Computed values

crystal	symmetry	system	theory	remark	E_surf [J/m²]
tetragonal Ag4Sn	#87	(101) face, film 3.5 angstroms in thickness	hybrid DFT (HSE06)	doubtful: it includes the strain energy of another functional's geometry	0.82